- tungsten-electrode stack, W(110)/a-Al2O3/W(110), with one oxygen vacancy, 8.4 Å from the electrode's outer plane at interface 2, in the amorphous Al2O3, at a site bonded to 3 Al, 8.8×10¹³ per cm²: LAK (remark: one site in one model; another charge is nearly as low; unstable Bader basins) number of electrons transferred from the defect to the electrode (Bader) 0.59
- H on O's site in a stack of amorphous HfO2 between Ru(0001) electrodes, 1.0 Å from the electrode's outer plane at interface 1, at a site bonded to 3 Hf + 1 Ru, 10.5×10¹³ per cm²: HSE06 hybrid DFT (remark: one site in one model; the defect moves or rebonds away from this site; run without spin) number of electrons transferred from the defect to the electrode (Bader) 0.67, Bader charge on H -0.35 e
- O vacancy in a stack of monoclinic HfO2(010) sandwiched between Pt(111) electrodes, 2.1 Å from the electrode's outer plane at interface 2, at a site bonded to 3 Hf + 1 Pt, 9.4×10¹³ per cm²: LAK (remark: one site in one model; run without spin) number of electrons transferred from the defect to the electrode (Bader) 0.90
- Si replacing Al in amorphous Al2O3 between ruthenium (0001) electrodes, 2.4 Å from the electrode's outer plane at interface 1, at a site bonded to 3 O + 2 Ru, 10.5×10¹³ per cm²: HSE06 hybrid DFT (remark: one site in one model; run without spin) number of electrons transferred from the defect to the electrode (Bader) -0.20, Bader charge on Si 2.14 e
- Al on Zr's site in a stack of orthorhombic Hf0.5Zr0.5O2 between W(001) electrodes with 6.0 more O per nm², 3.1 Å from the electrode's outer plane at interface 1, in the orthorhombic Hf0.5Zr0.5O2, at a site bonded to 7 O, 7.5×10¹³ per cm²: DFT (PBEsol) (remark: one site in one model) number of electrons transferred from the defect to the electrode (Bader) -0.34, Bader charge on Al 2.52 e
- Nb on Si's site in a stack of amorphous SiO2 between Ru(0001) electrodes with 1.1 more O per nm², 2.5 Å from the electrode's outer plane at interface 1, at a site bonded to 4 O, 10.5×10¹³ per cm²: LAK (remark: one site in one model) number of electrons transferred from the defect to the electrode (Bader) 0.38, Bader charge on Nb 2.62 e
- C replacing O in the TiN(001) / a-HfO2 / TiN(001) stack with 5.2 O atoms per nm² in excess, 8.1 Å from the electrode's outer plane at interface 1, in the amorphous HfO2, at a site bonded to 4 Hf, 8.6×10¹³ per cm²: HSE06 hybrid DFT (remark: one site in one model; the defect moves or rebonds away from this site; includes another atom's leaving its site) number of electrons transferred from the defect to the electrode (Bader) 1.53, minimum bond length at the C atom (C–O bond) 1.3 angstrom, Bader charge on C 1.23 e
- V_O in a Ti3AlC(001)/a-HfO2/Ti3AlC(001) stack, 2.1 Å from the electrode's outer plane at interface 2, at a site bonded to 2 Hf + 1 Ti, 7.2×10¹³ per cm²: r2SCAN meta-GGA (remark: one site in one model) number of electrons transferred from the defect to the electrode (Bader) -0.01, smallest hafnium–titanium distance spanning the vacancy 2.84 angstrom
- O vacancy in a stack of amorphous Al2O3 sandwiched between Mo(110) electrodes, with an excess of 6.2 O per nm², 6.0 Å from the electrode's outer plane at interface 1, in the amorphous Al2O3, at a site bonded to 3 Al, 8.9×10¹³ per cm²: HSE06 hybrid DFT (remark: one site in one model; unstable Bader basins) number of electrons transferred from the defect to the electrode (Bader) 0.95
- interstitial C in a stack of orthorhombic Hf0.5Zr0.5O2 between TiN(111) electrodes with 5.6 more O per nm², 1.4 Å from the electrode's outer plane at interface 1, 6.3×10¹³ per cm²: HSE06 hybrid DFT (remark: one site in one model; the defect moves or rebonds away from this site; run without spin) number of electrons transferred from the defect to the electrode (Bader) -0.68, Bader charge on C -2.04 e
- H_i in an amorphous-HfO2 stack bounded by W(110) electrodes, with 6.2 more O atoms per nm², 1.2 Å from the electrode's outer plane at interface 1, 8.8×10¹³ per cm²: LAK (remark: one site in one model) number of electrons transferred from the defect to the electrode (Bader) -0.37, Bader charge on H -0.47 e
- V_O in TiN(001)/a-SiO2/TiN(001) with 1.7 additional O/nm², 3.9 Å from the electrode's outer plane at interface 1, in the amorphous SiO2, at a site bonded to 2 Si, 8.6×10¹³ per cm²: r2SCAN meta-GGA (remark: one site in one model) number of electrons transferred from the defect to the electrode (Bader) 0.02, minimum Si–Si separation across the vacancy 2.46 angstrom
- Y substituting for Si in a stack of amorphous SiO2 sandwiched between Mo(110) electrodes, with 1.8 nm⁻² of excess O, 3.9 Å from the electrode's outer plane at interface 1, in the amorphous SiO2, at a site bonded to 4 O, 8.9×10¹³ per cm²: r2SCAN meta-GGA (remark: one site in one model; the defect moves or rebonds away from this site) number of electrons transferred from the defect to the electrode (Bader) -0.42, minimum bond length at the Y atom (Y–O bond) 2.09 angstrom, Bader charge on Y 2.27 e
- H substituting for O in a stack of monoclinic HfO2(010) sandwiched between Mo(110) electrodes with 5.6 extra O atoms/nm², 1.8 Å from the electrode's outer plane at interface 1, at a site bonded to 2 Hf + 1 Mo, 9.4×10¹³ per cm²: DFT (PBEsol) (remark: one site in one model) number of electrons transferred from the defect to the electrode (Bader) 0.44, Bader charge on H -0.55 e
- V_O in TaN(001)/a-SiO2/TaN(001) with 4.0 additional O/nm², 3.9 Å from the electrode's outer plane at interface 1, in the amorphous SiO2, at a site bonded to 2 Si, 8.0×10¹³ per cm²: HSE06 hybrid DFT (remark: one site in one model) number of electrons transferred from the defect to the electrode (Bader) 0.00, minimum Si–Si separation across the vacancy 2.41 angstrom
- oxygen vacancy in a stack of (010)-oriented monoclinic ZrO2 between two TiN(001) electrodes, 2.0 Å from the electrode's outer plane at interface 1, at a site bonded to 1 Ti + 2 Zr, 9.2×10¹³ per cm²: r2SCAN meta-GGA (remark: one site in one model) number of electrons transferred from the defect to the electrode (Bader) 0.41, smallest zirconium–titanium distance spanning the vacancy 2.96 angstrom